Task: estimate the optB86b-vdW result for a bilayer of GaSe-type GaInS2 (S-In-Ga-S from the bottom) on SnSe2 in AbC AccA stacking (sites lettered from the bottom, anions in capitals, strained to a common lattice) (remark: not checked against measurements; sensitive to the choice of valence shells).
Answer: interlayer separation measured between the facing planes of atoms 3.057 Å

Q: What does r2SCAN+rVV10 give for a lone Zn ad-atom on Ru(0001) (remark: this method missed its lab check on metal adatoms; the program warned about an electronic state)?
A: The adsorption energy referenced to the isolated gas-phase atom (negative if bound) is -2.072 eV.

Task: estimate the rev-vdW-DF2 result for the band of the bend of NH bonded to two Si (2 modes per cell) at the reacting site before the step Ru(dmbd)(CO)3 → Ru(dmbd)(CO)2* + CO (dmbd = 2,3-dimethylbutadiene) on NH2/NH-terminated β-Si3N4(0001) (6.0 NH2 nm⁻², 6.0 NH nm⁻²) (1.5 nm² cell) (remark: such values missed their lab check in r2SCAN+rVV10).
Answer: intensity-weighted mean harmonic frequency 1191 1/cm

Task: estimate the PBEsol result for antipolar orthorhombic (Pbca) ZrO2 with Eu on 12.5% of the cation sites and compensating vacancies on 3.12% of the O sites (stress-free, one quasi-random Zr28Eu4O62 cell) (remark: not checked against measurements).
Answer: smallest of the three pseudocubic lattice parameters 5.101 Å, second-longest pseudocubic lattice parameter 5.145 Å and length of the longest pseudocubic cell edge 5.232 Å

Q: What does r²SCAN give for a Zn atom (bonded to 4 O; 2.92 Å from the defect) at interstitial H (charge +1; as a hydroxyl; nearest metals Zn at 2.3 Å, Zn at 2.3 Å, Zn at 2.6 Å, Zn at 2.6 Å and Zn at 2.7 Å) in amorphous ternary oxide containing indium and zinc in a mole ratio of 1 to 5 (remark: such values missed their lab check; a learned potential made the glass)?
A: The ⁶⁷Zn quadrupole coupling constant (C_Q) is 33.9 MHz and the asymmetry parameter η of the electric field gradient tensor is 0.59.

Task: estimate the DD-r2SCAN result for the Sn_{Zn} defect in zinc-blende ZnS (in its lowest form at each charge) (remark: not checked against measurements).
Answer: diagonal component of the isotropic elastic dipole tensor, P11 = P22 = P33 (charge state 0, positive for lattice expansion) 11.0 eV

Task: estimate the r²SCAN result for an O atom (of a hydroxyl; neighbours Zn at 2.00 Å (which has 4 O), Zn at 2.03 Å (3 O), Zn at 2.05 Å (4 O); H at 0.998 Å; 1.0 Å from the defect) at interstitial H (charge -1; as a hydroxyl; nearest metals Zn at 2.4 Å, Zn at 2.4 Å, Zn at 2.4 Å, Zn at 2.7 Å and Ga at 2.9 Å) in amorphous ternary oxide containing gallium and zinc in a mole ratio of 1 to 2 (remark: such values missed their lab check; a learned potential made the glass; it may ionize in a larger cell; metals trap two of the electrons, and in HSE06 such forms are almost never as stable as charge +1; includes a lasting rearrangement of the glass).
Answer: nuclear quadrupole coupling constant C_Q of ¹⁷O -4.65 MHz and asymmetry parameter η of the electric field gradient tensor 0.63

Task: estimate the transition-state theory on r2SCAN on r2SCAN+rVV10 geometries result for one NH3 molecule in a-GeO2 (remark: not checked against measurements; a learned potential made the glass; uncertain by an order of magnitude or more; a real film may be far more permeable; in some cells a lower path may be missing, or one of the path's saddles is unconfirmed, so the barrier may be too low).
Answer: log10 P (P in mol m⁻¹ s⁻¹ Pa⁻¹, dilute gas, 200 °C, median of 5 cells) -20.3 and log10 P (P in mol m⁻¹ s⁻¹ Pa⁻¹, dilute gas, 400 °C, median of 5 cells) -18.9

Q: What does LAK with a full core hole on r2SCAN geometries give for an O atom (neighbours Zn at 1.86 Å (which has 4 O), In at 2.08 Å (6 O), In at 2.14 Å (4 O); 2.7 Å from the defect) at an O vacancy (charge 0; the missing O was bonded to 2 In, 1 Ga and 1 Zn; nearest metals In at 1.4 Å, Ga at 1.7 Å, In at 2.5 Å, Zn at 2.6 Å and In at 3.5 Å) in In-Ga-Zn oxide (amorphous, 10:1:1 metal atomic ratio) (remark: such values missed their lab check; a learned potential made the glass)?
A: The chemical shift of the O K absorption edge onset vs. the same atom with the defect absent is -0.24 eV and the defect-induced shift of the same atom's O K-edge absorption centroid is 0.34 eV.

Task: estimate the r2SCAN molecular dynamics result for the recoil ejection of Cl from the surface of pristine Mo(110) after an uptake of 1.2 Cl atoms nm⁻² (kick along the outward normal to the Cl atom, which has 3 Cl-Mo bonds to the surface and is outermost, 0.84 nm² cell at 0 K, one trajectory after a recoil of 4.639 eV).
Answer: outward normal displacement of Cl at t = 10.36 fs 0.51 Å, outward normal displacement of Cl at t = 22.64 fs 1.04 Å, outward normal displacement of Cl at t = 37.2 fs 1.57 Å, outward normal displacement of Cl at t = 51.69 fs 2.01 Å, outward normal displacement of Cl at t = 72.54 fs 2.54 Å and outward normal displacement of Cl at t = 97.24 fs 3.08 Å

Task: estimate the ωB97M-V//ωB97X-D3(BJ) result for the gas-phase dissociation WOCl4(py)⁺ → WCl4(py)⁺ + O (py: pyridine) (remark: not checked against measurements).
Answer: dissociation energy at 0 K 3.57 eV

Task: estimate the r²SCAN result for the 11 non-hydroxyl O atoms (those within 4 Å of the defect) at interstitial H (charge -1; as a hydroxyl; nearest metals Ga at 2.4 Å, Ga at 2.6 Å, Zn at 2.7 Å, Ga at 3.0 Å and Ga at 3.2 Å) in amorphous ternary oxide containing gallium and zinc in a mole ratio of 5 to 1 (remark: not checked against measurements; a learned potential made the glass; metals trap two of the electrons; includes a lasting rearrangement of the glass; without the cell's charged background, about 0.2 eV higher per unit of positive charge).
Answer: mean O 1s binding energy shift in the initial-state approximation, relative to the same atoms without the defect -0.16 eV

Task: estimate the r2SCAN+rVV10 result for single Cs atom on suspended h-BN monolayer with a tetravacancy centred on one N whose 6 edge atoms are each terminated by one H (where it lands).
Answer: QTAIM charge of Cs 0.25 e, atomic moment of cesium by Hirshfeld analysis 0.65 Bohr magnetons, net spin moment 1 Bohr magnetons, shortest cesium–nitrogen distance 3.55 Å and shortest cesium–boron distance 3.63 Å

Q: What does HSE06 give for the Cr_{Al} defect in aluminium nitride (AlN) (charge +2, spin 1/2, about Cs symmetry, nucleus: N with 1 Cr at 1.81 Å and 3 Al at 1.97 to 1.98 Å, 1.81 Å from the atom with the most spin)?
A: The spin-up minus spin-down p occupation in the atom's PAW sphere is -0.020 electrons.

Task: estimate the ωB97M-V/SMD//B3LYP-D4 result for the aqueous cleavage of the Sn-O bond of Sn(CH3)2(OH)-OSn(OH)2CH3 (a cluster model of a tin-oxo resist) by HF (3 further explicit waters, etchant at 1 mol/L, a path on which the metal first binds the new group) (remark: this method missed its lab check; includes the metal's uptake of water; the metal may hold too few waters; forms with a further bridge, which can be much lower, were left out).
Answer: complexation free energy at 25 °C (reactant complex minus separated reactants) -18.7 kJ/mol, Gibbs free energy of the first transition state (Sn-F bond formation and 3 H transfers) relative to the separated reactants at 25 °C -0.1 kJ/mol, Gibbs energy change at 25 °C from the separated reactants to the first intermediate (bond uncleaved, metal bearing a new group other than water) -36.0 kJ/mol, free energy of the second transition state (2 hydrogen transfers) with respect to the isolated reactants at 25 °C -7.4 kJ/mol, relative free energy of the bond-intact second intermediate bearing a new non-aqua ligand on the metal (25 °C, sum of isolated reactants set to zero) -38.1 kJ/mol and Gibbs free energy of the product complex relative to the separated reactants at 25 °C -24.9 kJ/mol

Q: What does PBE0-D3(BJ)//ωB97X-D3(BJ) give for the protolytic elimination of H2 from GeH2(OH)2 + H2O to form GeH(OH)3 in the gas phase?
A: The enthalpy of reaction at 298 K is -34.3 kJ/mol.